Computed values

Calculations on ZrGaAl2 (space group I4/mmm) with HSE yield a density of states within about 0.2 eV of the Fermi level of 0.257 states/eV per atom, a mean Fermi velocity of 8.062 10⁵ m/s, a shear modulus (Hill average) of 88.51 GPa, a Young's modulus (Hill average) of 209.4 GPa, an elastic constant C11 of 198.6 GPa and an elastic constant C12 of 100.8 GPa.

Calculations on SnGeO4 (space group Pmmm) (+1.5% uniaxial strain along [100]) with HSE yield a calculated smallest direct gap of 2.677 eV, an energy relative to the unstrained cell of 2.689 meV/atom and a uniaxial stress, positive in tension of 5.305 GPa.

Calculations on SnCGeSi5 (space group Pmm2) (+2.25% shear strain between [001] and [010]) with GGA-PBEsol (remark: without LO-TO splitting) yield a highest zone-center phonon frequency of 669 cm-1.

Calculations on zirconium disulfide (space group R-3m, #166) (under an applied pressure of 2 GPa) with TASK yield a calculated smallest direct gap of 2.084 eV.

With HSE, we obtain for CaGe₄O₉ (space group C2, #5) ((010) biaxial strain, ε = -1%) a calculated smallest direct gap of 5.250 eV.

Calculations on SnPd₂Rh (space group P4/mmm, #123) (at the lattice parameters of RhNi₂Sn) with MACE-MPA-0 (machine-learned potential) yield a lowest optical phonon at the zone centre (negative if imaginary) of 167.5 cm⁻¹.

Calculations on Sn4PbSe5 (space group I4/m) (at 2 GPa) with LDA yield a lowest optical phonon at the zone centre (negative if imaginary) of 36.57 cm⁻¹.

With B1WC, we obtain for Ge₂As₂Te₅ (space group P-3m1, #164) ((10-10) biaxial strain, ε = -0.8%) a calculated smallest direct gap of 0.924 eV.

With GGA-PBEsol, we obtain for ordered CdSnS₀.₅Se₁.₅ (space group Pmm2, #25) a formation energy of -0.45 eV/atom.

Calculations on MgSbSe₂Br (space group C2/m, #12) with mTASK yield a mean electron effective mass of 0.41 m_e.

With HSE, we obtain for Mg3Cd3Se2Te4 (space group P3m1) a calculated smallest direct gap of 1.760 eV.

With OFR2, we obtain for Zr₄Ge₂CN (space group P-3m1, #164) a calculated band gap of 0.00 eV.